First-principles data

Ce2RhCuGe4 in Amm2 | vdW-DF2 (remark: doubtful: it includes the strain energy of another functional's geometry) | energy of formation: -0.43 eV/atom